formula; space group; method; remark; result
Cs2PoI6; I4/m; vdW-DF; doubtful; orientationally averaged effective hole mass (harmonic average) 1.373 m₀
TlPbKBr6; P312; hybrid DFT (HSE06); -; formation energy -1.06 eV per atom
AuScS2; R-3m; hybrid DFT (HSE06); -; calculated minimum vertical band gap 3.127 eV
SrLaIr2P2; P-3m1; vdW-DF3-opt2; -; formation energy -1.02 eV per atom